Simulation summary

hexagonal magnesium copper germanide (Mg₂Cu₃Ge) [P6₃/mmc]; HSEsol; density of states within about 0.4 eV of the Fermi level 0.164 states/eV per atom
hexagonal Y-Pt-Sn compound YPtSn(10-10) surface [P-62m], 6.4 Å film; r²SCAN; surface energy 1.37 J/m²
monoclinic Ga₂Al₂B₃P₇ [Cm], neutral P-on-B antisite defect (P_B) (site 3 of 3), 42-atom cell; r²SCAN (remark: doubtful: the moment doesn't fit the electron count, so bands are partly filled on this k-mesh); net spin moment of the cell 0.750 μB; largest spin moment on one atom 0.085 μB
orthorhombic InAl₃As₂Sb₂ [Cmm2], Al-site Zn (Zn_Al) (site 1 of 2), 1 in 12; r²SCAN; lattice constant a 8.485 Å; lattice constant b 8.521 Å; lattice constant c 6.033 Å; mean distance from the doped site to its 4 nearest neighbours 2.559 Å; change in volume per atom -0.264 %
β-PdCu, Cu-site Sn (Sn_Cu), 1 in 16; MS1; density of states within about 0.4 eV of the Fermi level 0.692 states/eV per atom
hexagonal chromium palladium arsenide (CrPdAs) [P-62m]; GGA-PBEsol; lattice constant a 6.477 Å; lattice constant c 3.648 Å; density 8.770 g/cm³; mean distance to the nearest neighbour 2.459 Å; shortest distance between two atoms 2.414 Å
tetragonal rubidium silver gold hydride (Rb₂AgAuH₆) [I4/mmm], (100) surface, 11.7 Å film; WC; electron affinity 2.24 eV
trigonal cadmium cobalt fluoride (CdCo₂F₆) [P-31m], (10-10) surface, 17.9 Å film; r2SCAN+rVV10 (remark: doubtful: the cells may be in different spin or electronic states, so their differences needn't come from the stated change); ionization potential 5.22 eV
potassium sodium vanadium selenide (KNa₂VSe₄), film with its surfaces parallel to the (100) planes, about 11 Å thick (on the ordered crystal's own axes), with S for the outermost Se; MS1; electron affinity 4.26 eV
tetragonal Ti₂Ir₂Co₂ZnGa [P-4m2]; GGA-PBEsol; lattice constant a 4.207 Å; lattice constant c 5.906 Å
tetragonal Hf-Ag-Zn compound Hf₂AgZn₂ [P4/mbm], neutral N interstitial defect (Nᵢ), 30-atom cell, from the pure elements; LDA (remark: doubtful: it includes the strain energy of another functional's geometry); defect formation energy -2.82 eV
Ca2CdI6 [C2/m], sheet, 2 layers; r2SCAN+D3(BJ)-ATM; ionization potential 6.90 eV